Calculated properties

Ti7Al13 (space group P4/mmm); r²SCAN; volume 16 Å³ per atom
LiHg2GaS4 (space group Pmn21); r²SCAN; volume 23 Å³ per atom
Ti22WO48 (space group P2/m); r²SCAN+U; net magnetic moment 0.0 μB per atom
ThFe2SiC (space group Cmcm); r²SCAN; largest atomic moment 2.26 μB; magnetisation 0.00 T; size of the spin polarisation at Fermi level 0.00 %; lead of parallel spins over the best other order -151 meV per magnetic atom
SnSiO3 (space group R-3); r²SCAN; volume 14 Å³ per atom
Lu16Zr15O51(PO4)N (space group Pm); r²SCAN; volume 16 Å³ per atom
MgPd2In (space group I4/mmm); r²SCAN; net magnetic moment 0.0 μB per atom
ScIn3S6 (space group R3); r²SCAN; volume 22 Å³ per atom
Zr3Al4C6 (space group R-3m); r²SCAN; energy of the cheapest swap of two unlike atoms 3.11 eV
LiAlC (space group F-43m); HSE06; computed band gap 1.5 eV
BeSi2CN2 (space group Cm); HSE06; volume 9 Å³ per atom
LiPa2TaO8 (space group P2); r²SCAN; net magnetic moment 0.0 μB per atom